Computed values

At the PBEsol on r2SCAN geometries level, As on Al's site at the antiphase boundary on (110) in AlAs [F-43m] (after sliding sideways from the ideal structure, charge 0) (remark: not checked against measurements; the reference site may not be converged) shows a segregation energy (on the site nearest the fault plane, negative if bound) of -0.737 eV. According to HSE, a vacant In site (Va_In) in monoclinic InGaZnO4 [P2/m, #10] (Ga and Zn ordered in rows, charge 0, spin 1/2, on the In site with 6 O at a mean 2.19 Å, about C1 symmetry, nucleus: In with 6 O at 2.08 to 2.39 Å, 3.13 Å from the atom with the most spin) (remark: the state is in doubt; the isotropic part lacks core polarization) has an isotropic ¹¹⁵In hyperfine coupling a of -21.1 MHz and an axial ¹¹⁵In hyperfine coupling b (A∥ = a + 2b) of -0.29 MHz. At the HSE level, the F-B pair (F_O–B_Si) in α-quartz SiO2 (charge -1, spin 1/2, about C1 symmetry, nucleus: O with 2 Si at 1.61 Å, 3.62 Å from the atom with the most spin) (remark: this charge is never the stable one) shows an isotropic ¹⁷O hyperfine coupling a of -4.61 MHz, an axial ¹⁷O hyperfine coupling b (A∥ = a + 2b) of -0.65 MHz, a quadrupole coupling eQVzz/h of ¹⁷O of -5.45 MHz, a field-gradient asymmetry η of 0.20, a net spin on the atom (in its Voronoi cell) of 0.011 electrons and a net s spin on the atom (in its PAW sphere) of 0.001 electrons. According to r²SCAN, interstitial H in zinc-blende GaAs [F-43m] (charge -1, C3v symmetry, atom: the defect's H, with 1 Ga as neighbours) has a single-atom (Einstein) wavenumber (stiffest axis, with all other atoms held) of 1506 cm-1, a single-atom (Einstein) wavenumber (middle axis, with all other atoms held) of 754 cm-1 and a single-atom (Einstein) wavenumber (softest axis, with all other atoms held) of 753 cm-1. At the DFT-LDA level, m-ZrO2 (space group P21/c) with substitutional V at 12.5% of cation sites and N at 6.25% of anion sites (fully relaxed, single Zr28V4O60N4 SQS) (remark: not checked against measurements) shows a mean optical permittivity of 5.75. According to HSE, interstitial C (C_i) in cubic diamond (C) (charge -1, spin 1/2, about C2v symmetry, nucleus: C with 3 C at 1.30 to 1.41 Å, part of the defect and with the most spin) has a principal ¹³C hyperfine value (smallest in size) of 4.48 MHz, a principal ¹³C hyperfine value (middle in size) of 6.02 MHz, a principal ¹³C hyperfine value (largest in size) of 239 MHz and a core-polarization part of the isotropic ¹³C hyperfine coupling of -92.3 MHz. According to HISS, an interstitial O2 molecule in amorphous In-Zn oxide (In:Zn = 1:2) (at a site beside a void where it rests at charge 0 as a triplet O2 molecule, with O bonded to In at 2.62 Å, and O bonded to no metal) (remark: a learned potential made the glass; not checked against measurements, and a related check on crystals missed; one site in one model) has an effective correlation energy U of 0.40 eV. At the HSE06+D3(BJ)//r2SCAN+rVV10 level, a 6-atom Rh cluster on the bare AlN(10-10) surface (not reacted with the substrate) (remark: the same calculation in r2SCAN+rVV10 missed its lab check; a larger cell may hold a lower, longer shape; the flat form isn't level) shows an energy of the heaped or upright form less the flat-lying form of 0.23 eV. At the PBEsol + harmonic transition-state theory on rescaled r2SCAN geometries and vibrations level, H migration by the interstitial mechanism in TiSi2 [Cmcm] (no tunneling, in the slowest direction, along [010]) (remark: not checked against measurements; most of the impurity would be trapped at vacancies, so a measured diffusivity would be lower) shows a log10 of the diffusivity in m²/s (100 °C) of -16.7, a log10 of the diffusivity in m²/s (400 °C) of -11.6, a log10 of the diffusivity in m²/s (800 °C) of -9.3, an activation energy of diffusion (Arrhenius slope at 400 °C) of 0.85 eV and a log10 of the diffusion prefactor D0 in m²/s (400 °C) of -5.2. According to optB88-vdW//rev-vdW-DF2, an adlayer of CH3 on silicon-terminated RhSi (011) of MnP prototype (lattice constants b < a < c) (lateral cell area: 1.58 nm²) (remark: not checked against measurements; a forced packing, past saturation) has a mean adsorption energy per adsorbate (negative if bound) (11.4 per nm²) of -1.67 eV. At the DD-RSH-CAM + a hydrogenic model with r2SCAN's band mass level, an interstitial Na atom (Na_i) in macedonite (PbTiO3) (remark: a lower state may be missing; this method missed its lab check) shows a transition level above valence band (+1/0) of 3.87 eV and a transition level below conduction band (+1/0) of 0.01 eV. At the r2SCAN+rVV10 level, a ferroelectric o-phase (Pca21) Hf0.5Zr0.5O2 (111) layer between two grounded Ru (0001) contacts (6 cation planes thick, ordered alloy, hcp Ru strained to fit the film, abrupt single-domain model, polarization counted from cubic fluorite, with 1/2 O removed for each outermost cation at its top interface, polarized away from the top interface, planes counted from the interface that the polarization points away from) (remark: not checked against measurements) shows a density of states at the Fermi level in cation plane 1 of 0.16 per eV per cation, a density of states at the Fermi level in cation plane 2 of 0.0082 per eV per cation, a density of states at the Fermi level in cation plane 3 of 0.00041 per eV per cation, a density of states at the Fermi level in cation plane 4 of 0.00040 per eV per cation, a density of states at the Fermi level in cation plane 5 of 0.0069 per eV per cation and a density of states at the Fermi level in cation plane 6 of 0.14 per eV per cation.